Relaxed structures from a DFT study of these cases:
- interstitial C in Zr3Al (Pm-3m)
- interstitial C next to a vacancy of Zr in Zr3Al (Pm-3m)
- interstitial C next to a vacancy of Al in Zr3Al (Pm-3m)

They can include metastable forms and reference structures, such as a clean host or a free molecule. Learned potentials proposed many of the starting structures, and made any amorphous part.

A periodic cell (Al54CZr162), relaxed in r2SCAN:
217
Lattice="13.1357 0 13.1357 0 13.1357 13.1357 -13.1357 0 13.1357" pbc="T T T"
Zr 2.189 2.189 4.435
Zr -6.569 -0.001 6.566
Zr -4.383 2.189 6.572
Zr -0.017 2.189 6.59
Zr 4.396 2.189 6.59
Zr 2.189 4.396 6.59
Zr 2.189 2.189 8.747
Zr -6.563 2.189 8.752
Zr -2.194 2.189 8.762
Zr 6.572 2.189 8.762
Al -4.379 4.381 8.757
Al -0.003 4.381 8.763
Al 4.381 4.381 8.763
Zr -2.191 6.57 8.758
Zr 2.189 6.572 8.762
Al -0.002 8.757 8.757
Zr -2.188 -0.001 10.948
Zr 2.189 0.001 10.946
Zr 6.566 -0.001 10.948
Zr -4.374 2.189 10.942
Zr 0.001 2.189 10.946
Zr 4.378 2.189 10.946
Zr 8.752 2.189 10.942
Zr -2.188 4.38 10.948
Zr 2.189 4.378 10.946
Zr 6.566 4.38 10.948
Zr -4.377 6.57 10.945
Zr -0.001 6.566 10.948
Zr 4.38 6.566 10.948
Zr -2.191 8.756 10.945
Zr 2.189 8.752 10.942
Al 0 0 13.136
Al 4.378 0 13.136
Zr -6.546 2.189 13.119
Zr -2.19 2.189 13.136
Zr 2.189 2.189 13.136
Zr 6.568 2.189 13.136
Zr 10.924 2.189 13.119
Al -4.373 4.381 13.133
Al 0 4.378 13.136
Al 4.378 4.378 13.136
Al 8.751 4.381 13.133
Zr -2.188 6.566 13.135
Zr 2.189 6.568 13.136
Zr 6.566 6.566 13.135
Al -4.379 8.757 13.134
Al -0.003 8.751 13.133
Al 4.381 8.751 13.133
Zr 2.189 10.924 13.119
Zr -2.19 0.001 15.325
Zr 2.189 0.001 15.325
Zr 6.568 0.001 15.325
C -10.946 2.189 15.325
Zr -8.701 2.189 15.325
Zr -4.389 2.189 15.325
Zr 0.001 2.189 15.325
Zr 4.378 2.189 15.325
Zr 8.768 2.189 15.325
Zr 13.079 2.189 15.325
Zr -6.546 4.396 15.325
Zr -2.19 4.378 15.325
Zr 2.189 4.378 15.325
Zr 6.568 4.378 15.325
Zr 10.924 4.396 15.325
Zr -4.374 6.572 15.325
Zr 0.001 6.568 15.325
Zr 4.378 6.568 15.325
Zr 8.752 6.572 15.325
Zr -6.563 8.762 15.325
Zr -2.194 8.752 15.325
Zr 2.189 8.768 15.325
Zr 6.572 8.752 15.325
Zr -4.383 10.942 15.325
Zr -0.017 10.924 15.325
Zr 4.396 10.924 15.325
Zr 2.189 13.079 15.325
Al 0 0 17.514
Al 4.378 0 17.514
Zr -6.546 2.189 17.531
Zr -2.19 2.189 17.514
Zr 2.189 2.189 17.514
Zr 6.568 2.189 17.514
Zr 10.924 2.189 17.531
Al -8.753 4.383 17.518
Al -4.373 4.381 17.517
Al 0 4.378 17.514
Al 4.378 4.378 17.514
Al 8.751 4.381 17.517
Al 13.132 4.383 17.518
Zr -6.561 6.575 17.521
Zr -2.188 6.566 17.515
Zr 2.189 6.568 17.514
Zr 6.566 6.566 17.515
Zr 10.94 6.575 17.521
Al -8.754 8.763 17.517
Al -4.379 8.757 17.516
Al -0.003 8.751 17.517
Al 4.381 8.751 17.517
Al 8.757 8.757 17.516
Zr -6.569 10.948 17.515
Zr -2.196 10.94 17.521
Zr 2.189 10.924 17.531
Zr 6.575 10.94 17.521
Al -4.385 13.133 17.517
Al -0.004 13.132 17.518
Al 4.383 13.132 17.518
Zr -2.188 -0.001 19.702
Zr 2.189 0.001 19.704
Zr -4.374 2.189 19.708
Zr 0.001 2.189 19.704
Zr 4.378 2.189 19.704
Zr -6.561 4.385 19.71
Zr -2.188 4.38 19.702
Zr 2.189 4.378 19.704
Zr 6.566 4.38 19.702
Zr 10.94 4.385 19.71
Zr -8.751 6.575 19.71
Zr -4.377 6.57 19.705
Zr -0.001 6.566 19.702
Zr 4.38 6.566 19.702
Zr 8.756 6.57 19.705
Zr 13.129 6.575 19.71
Zr -10.946 8.762 19.708
Zr -6.566 8.758 19.705
Zr -2.191 8.756 19.705
Zr 2.189 8.752 19.708
Zr 6.57 8.756 19.705
Zr 10.945 8.758 19.705
Zr -8.756 10.948 19.702
Zr -4.38 10.945 19.705
Zr -0.007 10.94 19.71
Zr 4.385 10.94 19.71
Zr 8.758 10.945 19.705
Zr -2.196 13.129 19.71
Zr 2.189 13.119 19.726
Zr 6.575 13.129 19.71
Zr -2.194 2.189 21.888
Zr 2.189 2.189 21.903
Al -4.379 4.381 21.893
Al -0.003 4.381 21.887
Al 4.381 4.381 21.887
Zr -6.566 6.57 21.894
Zr -2.191 6.57 21.892
Zr 2.189 6.572 21.888
Zr 6.57 6.57 21.892
Al -8.755 8.757 21.893
Al -4.379 8.757 21.893
Al -0.002 8.757 21.893
Al 4.381 8.757 21.893
Al 8.757 8.757 21.893
Zr -10.946 10.942 21.888
Zr -6.566 10.945 21.892
Zr -2.191 10.945 21.894
Zr 2.189 10.942 21.898
Zr 6.57 10.945 21.894
Zr 10.945 10.945 21.892
Al -8.754 13.133 21.887
Al -4.379 13.134 21.893
Al -0.003 13.133 21.899
Al 4.381 13.133 21.899
Al 8.757 13.134 21.893
Zr -0.017 2.189 24.06
Zr 4.396 2.189 24.06
Zr -2.196 4.385 24.076
Zr 2.189 4.396 24.06
Zr 6.575 4.385 24.076
Zr -4.38 6.57 24.08
Zr -0.007 6.575 24.076
Zr 4.385 6.575 24.076
Zr -6.566 8.756 24.08
Zr -2.191 8.758 24.08
Zr 2.189 8.762 24.078
Zr 6.57 8.758 24.08
Zr -8.751 10.94 24.076
Zr -4.377 10.945 24.08
Zr -0.001 10.948 24.084
Zr 4.38 10.948 24.084
Zr 8.756 10.945 24.08
Zr 13.129 10.94 24.076
Zr -6.561 13.129 24.076
Zr 10.94 13.129 24.076
Zr 2.189 2.189 26.215
Al -0.004 4.383 26.267
Al 4.383 4.383 26.267
Zr -2.196 6.575 26.265
Zr 2.189 6.59 26.255
Zr 6.575 6.575 26.265
Al -4.379 8.757 26.269
Al -0.003 8.763 26.269
Al 4.381 8.763 26.269
Zr -6.561 10.94 26.265
Zr -2.188 10.948 26.27
Zr 2.189 10.946 26.272
Zr 6.566 10.948 26.27
Zr 10.94 10.94 26.265
Al -8.753 13.132 26.267
Al -4.373 13.133 26.269
Al 8.751 13.133 26.269
Al 13.132 13.132 26.267
Zr 2.189 4.435 28.461
Zr -0.017 6.59 28.461
Zr 4.396 6.59 28.461
Zr 2.189 8.747 28.461
Zr -2.194 8.762 28.461
Zr -4.374 10.942 28.461
Zr 0.001 10.946 28.461
Zr 4.378 10.946 28.461
Zr -6.546 13.119 28.461
Zr 10.924 13.119 28.461
Zr 2.189 10.946 30.65
Zr 2.189 6.59 30.667
Al -0.003 8.763 30.653
Zr -2.188 10.948 30.651
Al -4.373 13.133 30.653
Zr -0.001 10.948 32.838
Al -0.003 13.133 35.023
Zr 2.189 13.119 37.196

A periodic cell (Al54CZr161), relaxed in r2SCAN:
216
Lattice="13.1357 0 13.1357 0 13.1357 13.1357 -13.1357 0 13.1357" pbc="T T T"
Zr -2.064 -0.001 2.189
Zr 2.123 0.03 2.189
Zr 2.123 2.189 4.349
Al -4.341 0.01 4.368
Al 4.333 0.011 4.368
Zr -2.064 2.189 4.38
Al 0.002 4.427 4.427
Zr -6.557 -0.001 6.572
Zr -4.369 2.189 6.578
Zr 0.038 2.189 6.639
Zr 4.336 2.189 6.557
Zr -2.174 4.387 6.596
Zr 2.185 4.387 6.573
Al -8.757 0.001 8.759
Al -4.38 0.001 8.762
Al 4.379 0.001 8.755
Zr -6.568 2.189 8.764
Zr -2.187 2.189 8.761
Zr 2.196 2.189 8.786
Al -4.38 4.377 8.762
Al 0.003 4.388 8.773
Al 4.379 4.378 8.755
Zr -2.197 6.571 8.77
Al 0.002 8.757 8.757
Zr 6.579 -0.001 10.942
Zr 4.388 2.189 10.947
Zr 0.01 6.568 10.946
Zr 4.379 6.567 10.947
Zr -2.197 8.744 10.943
Zr -6.577 0.01 10.953
Zr 2.192 0 10.954
Zr -4.377 2.189 10.951
Zr -0.007 2.189 10.957
Zr -6.577 4.369 10.953
Zr -2.192 4.383 10.953
Zr 2.192 4.378 10.954
Zr -4.397 6.56 10.955
Al -8.803 0.011 13.147
Al -4.39 0.004 13.139
Al 0 0.002 13.138
Al 8.794 0.01 13.146
Zr -6.59 2.189 13.133
Zr -2.194 2.189 13.143
Zr 2.194 2.189 13.135
Zr 6.555 2.189 13.124
Al -4.39 4.375 13.139
Al 0 4.376 13.138
Al 4.383 4.38 13.134
Zr -6.577 6.561 13.145
Zr -2.192 6.561 13.131
Zr 2.192 6.56 13.136
Al 0.003 8.742 13.126
Al -4.38 8.752 13.137
Al 4.379 8.759 13.137
Zr -2.174 10.918 13.128
Zr 2.185 10.941 13.128
Al 0.002 13.087 13.087
Zr -2.194 0.008 15.325
Zr 2.194 -0.001 15.325
Zr -8.788 2.189 15.325
Zr -4.401 2.189 15.325
Zr 0.007 2.189 15.325
Zr 4.391 2.189 15.325
Zr 8.706 2.189 15.325
C 10.985 2.189 15.325
Zr -6.59 4.381 15.325
Zr -2.194 4.371 15.325
Zr 2.194 4.379 15.325
Zr 6.555 4.39 15.325
Zr -4.377 6.563 15.325
Zr -0.007 6.557 15.325
Zr 4.388 6.567 15.325
Zr 2.196 8.729 15.325
Zr -6.568 8.75 15.325
Zr -2.187 8.753 15.325
Zr -4.369 10.937 15.325
Zr 0.038 10.876 15.325
Zr 4.336 10.957 15.325
Al -4.39 0.004 17.511
Al 0 0.002 17.512
Zr -6.59 2.189 17.517
Zr -2.194 2.189 17.507
Zr 2.194 2.189 17.515
Zr 6.555 2.189 17.526
Al -8.803 4.368 17.503
Al -4.39 4.375 17.511
Al 0 4.376 17.512
Al 4.383 4.38 17.516
Al 8.794 4.368 17.504
Zr -10.95 6.573 17.523
Zr -6.577 6.561 17.505
Zr -2.192 6.561 17.519
Zr 2.192 6.56 17.514
Zr 6.579 6.572 17.515
Al 0.003 8.742 17.524
Al -8.757 8.755 17.513
Al -4.38 8.752 17.513
Al 4.379 8.759 17.513
Zr -6.557 10.942 17.515
Zr -2.174 10.918 17.522
Zr 2.185 10.941 17.523
Al 0.002 13.087 17.563
Zr -6.577 0.01 19.697
Zr 2.192 0 19.696
Zr -4.377 2.189 19.699
Zr -0.007 2.189 19.693
Zr 4.388 2.189 19.703
Zr -6.577 4.369 19.697
Zr -2.192 4.383 19.697
Zr 2.192 4.378 19.696
Zr 6.579 4.379 19.708
Zr -8.749 6.564 19.7
Zr -4.397 6.56 19.695
Zr 0.01 6.568 19.704
Zr 4.379 6.567 19.703
Zr 8.766 6.567 19.703
Zr 13.125 6.6 19.736
Zr -2.197 8.744 19.707
Zr -10.936 8.757 19.706
Zr -6.566 8.76 19.7
Zr 2.2 8.757 19.706
Zr 6.569 8.754 19.7
Zr 10.939 8.77 19.707
Zr -8.756 10.947 19.703
Zr -4.37 10.947 19.703
Zr -0.01 10.914 19.736
Zr 4.387 10.95 19.7
Zr 8.739 10.955 19.695
Zr -2.174 13.128 19.732
Zr 2.185 13.128 19.709
Al -4.38 0.001 21.888
Zr -6.568 2.189 21.886
Zr -2.187 2.189 21.889
Zr 2.196 2.189 21.864
Al -4.38 4.377 21.888
Al 0.003 4.388 21.877
Al 4.379 4.378 21.895
Zr -10.936 6.57 21.893
Zr -6.566 6.564 21.896
Zr -2.197 6.571 21.88
Zr 2.2 6.57 21.893
Zr 6.569 6.564 21.89
Al -8.75 8.757 21.893
Al -4.385 8.757 21.893
Al 0.002 8.757 21.893
Al 4.386 8.757 21.893
Al 8.751 8.757 21.893
Zr -10.936 10.944 21.893
Zr -2.197 10.943 21.906
Zr 2.2 10.944 21.893
Zr 10.939 10.943 21.88
Zr -6.566 10.95 21.89
Zr 6.569 10.95 21.896
Al 0.003 13.126 21.908
Zr 0.038 2.189 24.011
Zr -0.01 6.6 24.05
Zr 13.125 10.914 24.05
Zr -4.369 2.189 24.072
Zr 4.336 2.189 24.093
Zr -6.557 4.379 24.078
Zr -2.174 4.387 24.054
Zr 2.185 4.387 24.077
Zr -4.37 6.567 24.083
Zr 4.387 6.564 24.086
Zr -10.936 8.757 24.08
Zr -6.566 8.754 24.086
Zr -2.197 8.77 24.079
Zr 2.2 8.757 24.08
Zr 6.569 8.76 24.086
Zr 0.01 10.946 24.082
Zr 4.379 10.947 24.083
Zr 8.766 10.947 24.083
Zr -8.749 10.95 24.086
Zr -4.397 10.955 24.09
Zr -10.95 13.128 24.077
Zr -2.192 13.131 24.089
Al 0.002 4.427 26.223
Zr -2.064 2.189 26.27
Zr 2.123 2.189 26.301
Al -4.341 4.368 26.282
Al 4.333 4.368 26.282
Zr -6.557 6.572 26.271
Zr -2.174 6.596 26.263
Zr 2.185 6.573 26.263
Al -4.38 8.762 26.273
Al 0.003 8.773 26.262
Al 4.379 8.755 26.272
Zr 6.579 10.942 26.271
Zr -6.577 10.953 26.281
Zr -2.192 10.953 26.267
Zr 2.192 10.954 26.272
Al 4.383 13.134 26.27
Zr 2.123 4.349 28.461
Zr -2.064 4.38 28.461
Zr -4.369 6.578 28.461
Zr 0.038 6.639 28.461
Zr 4.336 6.557 28.461
Zr -6.568 8.764 28.461
Zr -2.187 8.761 28.461
Zr 2.196 8.786 28.461
Zr 4.388 10.947 28.461
Zr -4.377 10.951 28.461
Zr -0.007 10.957 28.461
Zr -6.59 13.133 28.461
Zr 6.555 13.124 28.461
Al -4.38 8.762 30.649
Zr -6.577 10.953 30.64
Zr 2.192 10.954 30.65
Zr -2.174 6.596 30.658
Al 0.003 8.773 30.66
Zr -2.192 10.953 30.654
Al 4.383 13.134 30.651
Zr 0.01 10.946 32.84
Zr -2.192 13.131 32.833
Al 0.003 13.126 35.013
Zr -2.174 13.128 37.19

A periodic cell (Al53CZr162), relaxed in r2SCAN:
216
Lattice="13.1357 0 13.1357 0 13.1357 13.1357 -13.1357 0 13.1357" pbc="T T T"
Zr 0 2.2 2.219
Al 0 4.38 4.386
Zr -2.186 0.002 6.576
Zr 2.186 0.002 6.576
Zr -4.384 2.19 6.576
Zr 0 2.185 6.577
Zr 4.384 2.19 6.576
Zr -2.189 4.378 6.574
Zr 2.189 4.378 6.574
Zr 0 6.57 6.577
Al 0 -0.001 8.757
Zr -6.56 2.19 8.752
Zr -2.188 2.189 8.759
Zr 2.188 2.189 8.759
Zr 6.56 2.19 8.752
Al -4.377 4.381 8.759
Al 0 4.38 8.757
Al 4.377 4.381 8.759
Zr -2.19 6.567 8.759
Zr 2.19 6.567 8.759
Al 0 8.764 8.763
Zr -6.56 0.002 10.95
Zr 6.56 0.002 10.95
Zr -4.376 2.189 10.947
Zr 0 2.189 10.949
Zr 4.376 2.189 10.947
Zr -6.562 4.378 10.946
Zr -2.187 4.381 10.949
Zr 2.187 4.381 10.949
Zr 6.562 4.378 10.946
Zr -4.377 6.567 10.946
Zr 4.377 6.567 10.946
Zr -2.186 8.759 10.949
Zr 2.186 8.759 10.949
Zr 0 6.566 10.953
Al -4.378 -0.001 13.136
Al 4.378 -0.001 13.136
Zr -10.917 2.2 13.136
Zr -6.559 2.185 13.136
Zr -2.187 2.189 13.136
Zr 2.187 2.189 13.136
Zr 6.559 2.185 13.136
Zr 10.917 2.2 13.136
Al -8.75 4.38 13.136
Al -4.378 4.38 13.136
Al 0 4.381 13.136
Al 4.378 4.38 13.136
Al 8.75 4.38 13.136
Zr -6.559 6.57 13.136
Zr -2.183 6.566 13.136
Zr 2.183 6.566 13.136
Zr 6.559 6.57 13.136
Al -4.372 8.764 13.136
Al 0 8.798 13.136
Al 4.372 8.764 13.136
Zr -6.56 0.002 15.322
Zr 6.56 0.002 15.322
Zr -8.745 2.19 15.347
Zr -4.376 2.189 15.324
Zr 0 2.189 15.323
Zr 4.376 2.189 15.324
Zr 8.745 2.19 15.347
Zr -6.562 4.378 15.325
Zr -2.187 4.381 15.323
Zr 2.187 4.381 15.323
Zr 6.562 4.378 15.325
Zr -8.751 6.571 15.326
Zr -4.377 6.567 15.326
Zr 0 6.566 15.319
Zr 4.377 6.567 15.326
Zr 8.751 6.571 15.326
Zr -2.186 8.759 15.322
Zr 2.186 8.759 15.322
Zr -10.897 4.405 15.374
Zr 10.897 4.405 15.374
Zr 0 10.919 15.359
Zr -2.258 13.123 15.393
Zr 2.258 13.123 15.393
Al 0 -0.001 17.514
Zr -10.925 2.19 17.527
Zr -6.56 2.19 17.52
Zr -2.188 2.189 17.512
Zr 2.188 2.189 17.512
Zr 6.56 2.19 17.52
Zr 10.925 2.19 17.527
Al -8.747 4.383 17.524
Al -4.377 4.381 17.512
Al 0 4.38 17.514
Al 4.377 4.381 17.512
Al 8.747 4.383 17.524
Zr -10.946 6.571 17.521
Zr -6.561 6.572 17.514
Zr -2.19 6.567 17.513
Zr 2.19 6.567 17.513
Zr 6.561 6.572 17.514
Zr 10.946 6.571 17.521
Al -8.757 8.757 17.514
Al -4.376 8.762 17.511
Al 0 8.764 17.508
Al 4.376 8.762 17.511
Al 8.757 8.757 17.514
Zr -2.188 10.947 17.519
Zr 2.188 10.947 17.519
Al -4.386 13.13 17.522
Al 0 13.132 17.485
Al 4.386 13.13 17.522
Zr -2.186 0.002 19.696
Zr 2.186 0.002 19.696
Zr -4.384 2.19 19.695
Zr 0 2.185 19.695
Zr 4.384 2.19 19.695
Zr -6.568 4.387 19.704
Zr -2.189 4.378 19.698
Zr 2.189 4.378 19.698
Zr 6.568 4.387 19.704
Zr -8.758 6.572 19.711
Zr -4.378 6.572 19.697
Zr 0 6.57 19.694
Zr 4.378 6.572 19.697
Zr 8.758 6.572 19.711
Zr -6.568 8.758 19.704
Zr -2.188 8.76 19.705
Zr 2.188 8.76 19.705
Zr 6.568 8.758 19.704
Zr -4.378 10.944 19.711
Zr 4.378 10.944 19.711
Zr 0 10.95 19.713
Zr -6.568 13.131 19.704
Zr 6.568 13.131 19.704
Zr -2.211 2.19 21.88
Zr 2.211 2.19 21.88
Al -4.389 4.383 21.883
Al 0 4.38 21.885
Al 4.389 4.383 21.883
Zr -6.575 6.572 21.894
Zr -2.19 6.571 21.886
Zr 2.19 6.571 21.886
Zr 6.575 6.572 21.894
Al -8.76 8.762 21.896
Al -4.378 8.757 21.893
Al 0 8.755 21.893
Al 4.378 8.757 21.893
Al 8.76 8.762 21.896
Zr -6.561 10.944 21.893
Zr -2.189 10.945 21.896
Zr 2.189 10.945 21.896
Zr 6.561 10.944 21.893
Al -8.749 13.13 21.885
Al -4.377 13.134 21.894
Al 4.377 13.134 21.894
Al 8.749 13.13 21.885
Zr -2.239 4.405 24.033
Zr 2.239 4.405 24.033
Zr -10.878 13.123 24.014
Zr 10.878 13.123 24.014
Zr -4.391 2.19 24.06
Zr 0 2.2 24.053
Zr 4.391 2.19 24.06
Zr -4.385 6.571 24.081
Zr 0 6.559 24.081
Zr 4.385 6.571 24.081
Zr -6.566 8.76 24.083
Zr -2.186 8.751 24.085
Zr 2.186 8.751 24.085
Zr 6.566 8.76 24.083
Zr -8.752 10.947 24.083
Zr -4.376 10.945 24.083
Zr 0 10.943 24.084
Zr 4.376 10.945 24.083
Zr 8.752 10.947 24.083
Zr -2.187 13.134 24.085
Zr 2.187 13.134 24.085
C 0 2.264 26.271
Al 0 4.376 26.271
Zr -2.19 6.559 26.271
Zr 2.19 6.559 26.271
Al 0 8.746 26.271
Al -4.378 8.755 26.271
Al 4.378 8.755 26.271
Zr -10.913 10.919 26.271
Zr -2.187 10.943 26.271
Zr 2.187 10.943 26.271
Zr 10.913 10.919 26.271
Zr -6.558 10.95 26.271
Zr 6.558 10.95 26.271
Al -8.786 13.132 26.271
Al 0 13.133 26.271
Al 8.786 13.132 26.271
Zr 0 6.559 28.462
Zr -6.566 8.76 28.46
Zr -2.186 8.751 28.458
Zr 2.186 8.751 28.458
Zr 6.566 8.76 28.46
Zr -8.752 10.947 28.46
Zr -4.376 10.945 28.46
Zr 0 10.943 28.458
Zr 4.376 10.945 28.46
Zr 8.752 10.947 28.46
Zr -2.187 13.134 28.458
Zr 2.187 13.134 28.458
Al 0 8.755 30.65
Zr -6.561 10.944 30.65
Zr -2.189 10.945 30.647
Zr 2.189 10.945 30.647
Zr 6.561 10.944 30.65
Al -4.377 13.134 30.649
Al 4.377 13.134 30.649
Zr -2.188 8.76 32.838
Zr 2.188 8.76 32.838
Zr -4.378 10.944 32.832
Zr 4.378 10.944 32.832
Zr 0 10.95 32.83
Zr -2.188 10.947 35.024
Zr 2.188 10.947 35.024
Al 0 13.132 35.058
Zr 0 10.919 37.184
